DFT results

r²SCAN+rVV10 gives Br1 I5 Li6 in C2/m a shortest Li–Br distance of 2.82 Å and a shortest Li–I distance of 2.92 Å.
r2SCAN gives YScRhPt in P4mm a shortest Sc–Rh distance of 2.80 Å, a shortest Sc–Pt distance of 2.83 Å and a shortest Y–Rh distance of 2.98 Å.
r²SCAN+rVV10 predicts that C32H20Cu2Mo4N4O17 in P-1 has a shortest H–C distance of 1.08 Å, a shortest C–O distance of 1.25 Å, a shortest N–C distance of 1.33 Å, a distance between nearest carbon atoms of 1.36 Å, a shortest Mo–O distance of 1.70 Å and a shortest Cu–O distance of 1.89 Å.
r2SCAN gives the yttrium zinc silicide Y6ZnSi2 in Immm a distance between nearest silicon atoms of 2.38 Å, a shortest Y–Si distance of 2.87 Å and a shortest Y–Zn distance of 3.06 Å.
r2SCAN gives CaMoNiP2 in I-4m2 a shortest Mo–P distance of 2.32 Å, a shortest Ni–P distance of 2.32 Å and a shortest Ca–P distance of 3.17 Å.
r²SCAN+rVV10 gives the potassium silver lanthanum chloride KAgLaCl5 in C2/c a shortest Ag–Cl distance of 2.56 Å, a shortest La–Cl distance of 2.76 Å and a shortest K–Cl distance of 3.04 Å.
r2SCAN gives Na2ZnPH in P21/m a shortest Zn–H distance of 1.72 Å, a shortest Zn–P distance of 2.40 Å and a shortest Na–H distance of 2.53 Å.
r²SCAN+rVV10 gives As1 Na1 Se3 in P21 a distance between nearest selenium atoms of 2.36 Å, a shortest As–Se distance of 2.44 Å and a shortest Na–Se distance of 2.84 Å.
r2SCAN gives the dysprosium manganese silicide DyMnSi in Pnma a shortest Mn–Si distance of 2.54 Å and a shortest Dy–Si distance of 2.97 Å.
r2SCAN gives the calcium indium aluminum sulfide CaInAlS4 in Cmcm a shortest Al–S distance of 2.24 Å, a shortest In–S distance of 2.45 Å and a shortest Ca–S distance of 2.81 Å.
r2SCAN predicts that As4 Hf2 Ni1 Pd3 Zr1 in Pm has a shortest Ni–As distance of 2.40 Å, a shortest Pd–As distance of 2.47 Å, a shortest Hf–As distance of 2.63 Å and a shortest Zr–As distance of 2.75 Å.
r2SCAN gives Cu2 Hf1 Se2 Te1 in C2/m a shortest Cu–Se distance of 2.40 Å, a shortest Cu–Te distance of 2.55 Å and a shortest Hf–Se distance of 2.64 Å.
r²SCAN+rVV10 predicts that C5H6ClN3O in P21/c has a shortest H–N distance of 1.01 Å, a shortest C–H distance of 1.08 Å, a shortest C–N distance of 1.32 Å, a shortest C–O distance of 1.34 Å and a shortest C–Cl distance of 1.75 Å.
r2SCAN predicts that NiGa2Al6 intermetallic in Immm has a shortest Ni–Al distance of 2.39 Å and a shortest Ga–Al distance of 2.61 Å.
r2SCAN predicts that the scandium iridium germanide Sc2IrGe2 in C2/m has a shortest Ir–Ge distance of 2.45 Å and a shortest Sc–Ir distance of 2.82 Å.
r2SCAN predicts that the zirconium cobalt hydride Zr2CoH5 in P4/ncc has a shortest Co–H distance of 1.62 Å, a shortest Zr–H distance of 2.05 Å and a distance between nearest hydrogen atoms of 2.08 Å.
r2SCAN predicts that NaAgV2O4F4 in P2/c has a shortest V–O distance of 1.61 Å, a shortest V–F distance of 1.84 Å, a shortest Na–F distance of 2.22 Å and a shortest Ag–O distance of 2.31 Å.
r2SCAN predicts that SrPd2Ga intermetallic in R-3m has a shortest Pd–Ga distance of 2.54 Å, a shortest Sr–Pd distance of 3.22 Å and a shortest Sr–Ga distance of 3.30 Å.
r2SCAN gives Y8IrCu2 intermetallic in C2/m a shortest Y–Cu distance of 2.73 Å and a shortest Y–Ir distance of 2.89 Å.
r2SCAN gives the niobium iridium antimonide Nb6IrSb in Pm-3 a distance between nearest niobium atoms of 2.55 Å, a shortest Nb–Ir distance of 2.90 Å and a shortest Nb–Sb distance of 2.93 Å.
r2SCAN predicts that Pd6Cu5Ge in Immm has a shortest Pd–Ge distance of 2.53 Å and a shortest Pd–Cu distance of 2.55 Å.
r²SCAN+rVV10 gives C8H9BrN2O4 in P-1 a shortest H–N distance of 1.02 Å, a shortest C–H distance of 1.08 Å, a shortest C–O distance of 1.22 Å, a shortest O–N distance of 1.22 Å, a shortest C–N distance of 1.35 Å and a distance between nearest carbon atoms of 1.37 Å.
r2SCAN gives Ca3Ni2Pd6Pt intermetallic in R-3m a shortest Ni–Pd distance of 2.52 Å, a shortest Pd–Pt distance of 2.72 Å, a shortest Ca–Ni distance of 3.09 Å and a shortest Ca–Pd distance of 3.10 Å.
r²SCAN+U gives the potassium plutonium oxide K2PuO3 in C2/m a shortest Pu–O distance of 2.27 Å and a shortest K–O distance of 2.60 Å.